Computed values

## Ti at the (21-31) twin boundary in hcp Ru, one solute atom per 0.93 nm²
r²SCAN results
remark: not checked against measurements; the host has moments that may be an artifact
free-surface segregation energy, ΔE_seg^FS, relative to substitutional solute in bulk Ru, for the lowest-energy site on either fracture surface (negative = segregation favored): -0.86 eV